Simulation summary

crystal & symmetry & functional & remark & formation energy from the elements [eV atom⁻¹] \\
\hline
Pd2Pt4Si3 & Amm2, No. 38 & DFT-r2SCAN & doubtful: it includes the strain energy of another functional's geometry & -0.65 \\